Crystal  Space group  System  Theory  Remark  Result
Na2CaSnBr6  R3, #146  Mg_Na (site 2 of 2), 1 in every 6 substituted  GGA-PBEsol  -  total spin moment ms of the cell 1 Bohr magnetons
face-centered cubic Rh  -  N_i^0, 27-atom supercell  r²SCAN  doubtful: the average over energy may be far from the value at the Fermi level itself, and can even change the other way  density of states within about 0.4 eV of the Fermi energy 1.363 states/eV per atom
ordered Cd0.2Hg0.8Se0.3S0.1Te0.6  Pm, #6  -  PET-MAD-S 1.6 (machine-learned potential)  -  transverse elastic wave velocity in the polycrystal 1.298 km/s; Debye temperature derived from elastic moduli 136.1 K
Ba2Nb2O7  C2/m  -  GGA-PBEsol  doubtful  effective mass of electrons 0.58 mₑ